{"compound": "a regular Si-O bond near the interface of HfO2/SiO2 on Si(110)", "system": "1.0 Å into the amorphous SiO2 from interface 1, the upper (110) face of Si against SiO2, total charge 0, reaction: among the atoms of Si-O + HF, a step that breaks O-H and F-H and forms O-H, Si-F, O-Hf and Si-F", "method": "r²SCAN + harmonic transition-state theory", "remark": "one path at one site in one model; a more direct path may be much lower; only H's modes are counted, with one too many at the saddle; no tunnelling; not checked against measurements", "k_f,H/k_f,D at 125 °C": 1.4, "k_f,H/k_f,D at 400 °C": 1.1, "KIE (k_H/k_D) of the reverse reaction at 125 °C": 2.6, "KIE (k_H/k_D) of the reverse reaction at 400 °C": 1.7}